Compound, Symmetry, System, Method, Remark, Result
Pt, Fm-3m, "free-standing 0.68 nm thick (111) film, 3 atomic layers", r2SCAN on rescaled PBEsol geometries, -, DOS at E_F 2.29 states/(eV atom)
Ag, Fm-3m, "freestanding 0.71 nm thick membrane with (111) surface orientation, made, 3-atomic-layer-thick film", RPBE on rescaled r2SCAN geometries, -, DOS at E_F 0.306 states/(eV atom)
CoSi2, Fm-3m, "freestanding [100]-oriented nanowire, 1.64 nm in diameter,, 90 atoms/cell, cell formula Co30Si60", RPBE on rescaled r2SCAN geometries, partly reconstructed from the ideal cut, DOS at E_F 0.433 states/(eV atom)
AlRh, Pm-3m, "N atoms randomly occupying interstitial sites, c = 11.8/100 per lattice site", r2SCAN on PBEsol geometries, "a cell changed shape, which a film might not allow; not fully relaxed", DOS at E_F 0.31 states/(eV atom)
AlNi, Pm-3m, "freestanding [100]-oriented nanowire, 0.79 nm in diameter,, 12 atoms/cell, cell formula Al6Ni6", PBEsol on rescaled r2SCAN geometries, "functionals differ widely on its moments; its moments gain little, and may vanish with more k-points", DOS at E_F 0.640 states/(eV atom)
Al3Sc, Pm-3m, "freestanding 1.89 nm thick membrane with (111) surface orientation, made, thickness: 8 atomic layers, adsorbate: N (ordered, top side only), coverage: 3.5 atoms/nm²", RPBE on rescaled r2SCAN geometries, -, density of states at the Fermi energy per conductor atom 0.345 states/(eV atom)
Si2Ti, Fddd, "freestanding 1.07 nm thick membrane with (001) surface orientation, made, a < b < c setting, 5 atomic planes, ordered F adatoms on the top face, coverage 5.1 nm⁻²", r²SCAN, -, density of states at the Fermi energy per conductor atom 0.294 states/(eV atom)
Ta, Im-3m, "randomly placed interstitial B atoms, 6.0 per 100 lattice sites", r2SCAN on PBEsol geometries, -, DOS at E_F 1.0 states/(eV atom)
SiTi, Pnma, "O atoms randomly occupying interstitial sites, c = 6.2/100 per lattice site", LDA on PBEsol geometries, -, DOS at E_F 0.39 states/(eV atom)
WC, P-6m2, "randomly placed O atoms on C sites, 5.9 per 100 lattice sites, or 12% of the C sites", LDA on PBEsol geometries, -, DOS at E_F 0.24 states/(eV atom)
CoSi, P213, "randomly located cobalt vacancy defects (V_Co), Co-site fraction 6%, overall site fraction 3.1/100", r2SCAN on PBEsol geometries, -, DOS at E_F 0.19 states/(eV atom)
Al2Cu, I4/mcm, "anti-site disordering, degree of long-range order η = -0.01, 1 for perfect order, 0 for a random alloy", GGA-PBEsol, "the lattice partly rebuilt itself on relaxing; a cell changed shape, which a film might not allow", DOS at E_F 0.33 states/(eV atom); per-atom energy increase over the pristine crystal 0.131 eV/atom
TaN, P-6m2, "free-standing 1.07 nm diameter [0001] nanowire, 24 atoms per repeat, as Ta12N12", RPBE on rescaled r2SCAN geometries, functionals differ widely on its moments; another spin state competes, DOS at E_F 0.366 states/(eV atom)
NZr, Fm-3m, "randomly located zirconium vacancy defects (V_Zr), Zr-site fraction 12%, overall site fraction 5.8/100", r2SCAN on PBEsol geometries, -, DOS at E_F 0.23 states/(eV atom)
Rh, Fm-3m, "free-standing 0.8 nm diameter [111] nanowire, 24 atoms per repeat", r²SCAN, "magnetic here, unlike the bulk, perhaps spuriously", DOS at E_F 1.13 states/(eV atom)
NiSi, Pnma, "freestanding 0.84 nm thick membrane with (001) surface orientation, made, 12 atomic layers, Si termination top and bottom, bulk-truncated d_12(Si–Ni) = 0.59 Å, ordered O adatoms (5.9 nm⁻²) on the top face only", PBEsol on rescaled r2SCAN geometries, -, density of states at the Fermi energy per conductor atom 0.373 states/(eV atom)
Cu, Fm-3m, "freestanding 0.72 nm thick membrane with (100) surface orientation, made, thickness: 4 atomic layers, adsorbate: H (ordered, top side only), coverage: 7.8 atoms/nm²", r²SCAN, -, density of states at the Fermi energy per conductor atom 0.268 states/(eV atom)
NiSi2, Fm-3m, "random substitution of silicon by carbon, Si-site fraction 18%, overall site fraction 12.1/100", LDA on PBEsol geometries, "the lattice partly rebuilt itself on relaxing; a cell changed shape, which a film might not allow; not fully relaxed", DOS at E_F 0.29 states/(eV atom)
Ir, Fm-3m, "freestanding 0.77 nm thick membrane with (100) surface orientation, made, thickness: 4 atomic layers, adsorbate: O (ordered, top side only), coverage: 6.7 atoms/nm²", PBEsol on rescaled r2SCAN geometries, -, density of states at the Fermi energy per conductor atom 1.30 states/(eV atom)
W, Im-3m, "random substitution of tungsten by aluminum, c = 6.0/100 per lattice site", r2SCAN on PBEsol geometries, -, DOS at E_F 0.39 states/(eV atom)
NTi, Fm-3m, "freestanding 1.2 nm thick membrane with (110) surface orientation, made, 8-atomic-layer-thick film", PBEsol on rescaled r2SCAN geometries, -, DOS at E_F 0.461 states/(eV atom)
Ru80B20 as a non-crystalline solid, -, quenched from the melt, GGA-PBEsol, a learned potential made the glass, DOS at E_F 0.87 states/(eV atom)
Al3Ti, I4/mmm, "randomly placed interstitial O atoms, D022 structure, 12.0 per 100 lattice sites", r2SCAN on PBEsol geometries, -, DOS at E_F 0.43 states/(eV atom)
RhSi, P213, "freestanding [111]-oriented nanowire, 0.64 nm in diameter,, 20 atoms/cell, cell formula Rh10Si10", r²SCAN, -, smeared DOS at E_F (Fermi level inside the gap) 0.0834 states/(eV atom)